Simulation summary

crystal	space group	functional	result
Co2IrBr8	P-1	r²SCAN+U+rVV10	abs(m_spin) on Co (SOC) 2.63 Bohr magnetons; total spin magnetic moment with spin-orbit coupling 0.86 μB per formula unit
MgB2H6	P1, no. 1	r2SCAN meta-GGA	minimum B–H interatomic distance 1.22 angstrom; minimum Mg–H interatomic distance 1.94 angstrom
Rb2Cu2ThS4	C2/m	r2SCAN meta-GGA	per-atom electron population of the occupied Rb(4p) states 6.0; rubidium 4p band centre (filled states only, valence band top at zero) -11.65 eV; per-atom electron population of the occupied Cu(3d) states 9.7; copper 3d band centre (filled states only, valence band top at zero) -1.87 eV; per-atom electron population of the occupied Th(6d) states 2.4; per-atom electron population of the occupied Th(5f) states 0.7
YbCu4Cd	F-43m, no. 216	r2SCAN meta-GGA	ε″ (interband, 0.5 eV) 116; ε″ (interband, 0.75 eV) 60; ε″ (interband, 1 eV) 32; ε″ (interband, 1.25 eV) 16; ε″ (interband, 1.5 eV) 11; ε″ (interband, 2 eV) 17